Calculated properties

Within DD-r²SCANH with spin-orbit coupling, AcHCl2 (space group P63/mmc) is found to have a DD-r2SCANH minimum direct gap minus fundamental gap of 0.37 eV. BaGaF5 (space group P212121) was studied in DD-r²SCANH with spin-orbit coupling, where its DD-r2SCANH minimum direct gap minus fundamental gap equals 0.00 eV. Bi2LiSbO6 (space group R3) was studied in DD-r²SCANH with spin-orbit coupling, where its DD-r2SCANH minimum direct gap minus fundamental gap equals 0.19 eV. IrSi3P3 (space group Cm) was studied in DD-r²SCANH with spin-orbit coupling, where its DD-r2SCANH minimum direct gap minus fundamental gap equals 0.60 eV. Au5Ag3S4 (space group P-1) was studied in DD-r²SCANH with spin-orbit coupling, where its DD-r2SCANH minimum direct gap minus fundamental gap equals 0.28 eV. BeLi2F4 (space group P63) was studied in DD-r²SCANH, where its DD-r2SCANH minimum direct gap minus fundamental gap equals 0.06 eV. AuLiF4 (space group P21/c) was studied in DD-r²SCANH with spin-orbit coupling, where its DD-r2SCANH minimum direct gap minus fundamental gap equals 0.17 eV. LaSrO2I (space group Cmcm) was studied in DD-r²SCANH with spin-orbit coupling, where its DD-r2SCANH minimum direct gap minus fundamental gap equals 0.05 eV. Within DD-r²SCANH with spin-orbit coupling, TaLuPbSrO6 (space group R3) is found to have a DD-r2SCANH minimum direct gap minus fundamental gap of 0.09 eV. HfB2O5 (space group Pnnm) was studied in DD-r²SCANH with spin-orbit coupling, where its DD-r2SCANH minimum direct gap minus fundamental gap equals 0.09 eV. Within DD-r²SCANH with spin-orbit coupling, chalcopyrite-type CuPN2 is found to have a DD-r2SCANH minimum direct gap minus fundamental gap of 0.29 eV. Within DD-r²SCANH with spin-orbit coupling, Be2SrN2 (space group I4/mcm) is found to have a DD-r2SCANH minimum direct gap minus fundamental gap of 0.12 eV. InScCdS4 (space group Imma) was studied in DD-r²SCANH with spin-orbit coupling, where its DD-r2SCANH minimum direct gap minus fundamental gap equals 0.00 eV. Within DD-r²SCANH with spin-orbit coupling, tetragonal perovskite NbKO3 is found to have a DD-r2SCANH minimum direct gap minus fundamental gap of 0.90 eV. Within DD-r²SCANH with spin-orbit coupling, ZrMgF6 (space group P42/m) is found to have a DD-r2SCANH minimum direct gap minus fundamental gap of 0.12 eV. β-GaSe (space group P63/mmc) was studied in DD-r²SCANH with spin-orbit coupling, where its DD-r2SCANH minimum direct gap minus fundamental gap equals 0.12 eV. Within DD-r²SCANH, alpha-B2O3 is found to have a DD-r2SCANH minimum direct gap minus fundamental gap of 0.27 eV. LuAlO3 (space group Pnma) was studied in DD-r²SCANH with spin-orbit coupling, where its DD-r2SCANH minimum direct gap minus fundamental gap equals 0.00 eV. Pa2RbCsS6 (space group Fm-3m) was studied in DD-r²SCANH with spin-orbit coupling, where its DD-r2SCANH minimum direct gap minus fundamental gap equals 0.00 eV. Within DD-r²SCANH with spin-orbit coupling, rock-salt AgBr (space group Fm-3m) is found to have a DD-r2SCANH minimum direct gap minus fundamental gap of 1.75 eV. BiRbP2O7 (space group P1) was studied in DD-r²SCANH with spin-orbit coupling, where its DD-r2SCANH minimum direct gap minus fundamental gap equals 0.12 eV. tetragonal Ti2BiKO6 (space group P4mm) was studied in DD-r²SCANH with spin-orbit coupling, where its DD-r2SCANH minimum direct gap minus fundamental gap equals 0.40 eV. LuBr3 (space group R-3) was studied in DD-r²SCANH with spin-orbit coupling, where its DD-r2SCANH minimum direct gap minus fundamental gap equals 0.40 eV. ilmenite TiCdO3 was studied in DD-r²SCANH with spin-orbit coupling, where its DD-r2SCANH minimum direct gap minus fundamental gap equals 0.10 eV. BaCu2ThSe4 (space group Cm) was studied in DD-r²SCANH with spin-orbit coupling, where its DD-r2SCANH minimum direct gap minus fundamental gap equals 0.14 eV. LiCl (space group P63mc) was studied in DD-r²SCANH, where its DD-r2SCANH minimum direct gap minus fundamental gap equals 0.00 eV. Within DD-r²SCANH with spin-orbit coupling, Sn3O4 (space group P21/c) is found to have a DD-r2SCANH minimum direct gap minus fundamental gap of 0.27 eV. 2H-YCuO2 (space group P63/mmc) was studied in DD-r²SCANH with spin-orbit coupling, where its DD-r2SCANH minimum direct gap minus fundamental gap equals 0.11 eV. BiKP2O7 (space group P1) was studied in DD-r²SCANH with spin-orbit coupling, where its DD-r2SCANH minimum direct gap minus fundamental gap equals 0.10 eV. K3P7S19 (space group P21) was studied in DD-r²SCANH, where its DD-r2SCANH minimum direct gap minus fundamental gap equals 0.18 eV. AuRbF4 (space group P4/mbm) was studied in DD-r²SCANH with spin-orbit coupling, where its DD-r2SCANH minimum direct gap minus fundamental gap equals 0.05 eV. Within DD-r²SCANH with spin-orbit coupling, ThTlF5 (space group P-1) is found to have a DD-r2SCANH minimum direct gap minus fundamental gap of 0.07 eV.